{"formula": "In-Ga-Zn oxide (amorphous, 4:2:3 metal atomic ratio)", "case": "O atom (neighbours Zn at 1.96 Å (which has 3 O), Zn at 2.00 Å (4 O), In at 2.16 Å (5 O), In at 2.20 Å (4 O); 2.58 Å from the defect) at an O vacancy (charge 0; the missing O was bonded to 2 In and 1 Zn; nearest metals In at 1.8 Å, Zn at 2.0 Å, In at 2.1 Å, In at 3.5 Å and Ga at 3.5 Å)", "xc": "r2SCAN ΔSCF", "remark": "not checked against measurements; a learned potential made the glass", "core-level O 1s binding-energy shift (relative to its element's mean in the defect-free film) [eV]": 0.26}
{"formula": "hexagonal La₂O₃", "sg": "P3̄m1", "case": "Zr-Ge pair (Zr_La–Ge_La), charge -2, atom: O with 1 Zr at 2.03 Å and 2 La at 2.32 to 2.33 Å, 2.0 Å from the defect", "xc": "r2SCAN ΔSCF", "remark": "such values missed their lab check", "core-level O 1s binding-energy shift (relative to the same site in the perfect crystal) [eV]": -0.13, "core-level O 1s binding-energy shift (relative to the mean over O's sites in the perfect crystal) [eV]": 0.00, "initial-state part of the O 1s shift (relative to the same site in the perfect crystal) [eV]": -0.15, "final-state (screening) part of the O 1s shift (relative to the same site in the perfect crystal) [eV]": 0.02}
{"formula": "amorphous ternary oxide containing indium and zinc in a mole ratio of 5 to 1", "case": "O atom (of a hydroxyl; neighbours Zn at 1.97 Å (which has 5 O), In at 2.18 Å (5 O); H at 0.974 Å; 0.97 Å from the defect) at interstitial H (charge -1; as a hydroxyl; nearest metals Zn at 2.5 Å, In at 2.6 Å, In at 2.6 Å, In at 2.7 Å and In at 3.1 Å)", "xc": "HSE06 ΔSCF on r2SCAN geometries", "remark": "a learned potential made the glass; it may ionize in a larger cell; metals trap two of the electrons, and in HSE06 such forms are almost never as stable as charge +1; includes a lasting rearrangement of the glass; without the cell's charged background, about 0.2 eV higher per unit of positive charge", "core-level O 1s binding-energy shift (relative to its element's mean in the defect-free film) [eV]": 0.64}
{"formula": "In-Ga-Zn oxide (amorphous, 1:2:1 metal atomic ratio)", "case": "O atom (neighbours Ga at 1.86 Å (which has 4 O), Zn at 1.96 Å (4 O), Ga at 2.02 Å (5 O), In at 2.46 Å (5 O); 2.75 Å from the defect) at an O vacancy holding one H (charge -1; as H on metal; the missing O was bonded to 1 In and 2 Ga; nearest metals Ga at 1.9 Å, In at 2.0 Å, Ga at 2.5 Å, Zn at 2.7 Å and In at 3.1 Å)", "xc": "LAK ΔSCF on r2SCAN geometries", "remark": "not checked against measurements; a learned potential made the glass; metals trap two of the electrons, and in HSE06 such forms are almost never as stable as charge +1; includes a lasting rearrangement of the glass; without the cell's charged background, about 0.2 eV higher per unit of positive charge", "core-level O 1s binding-energy shift (relative to its element's mean in the defect-free film) [eV]": 0.06}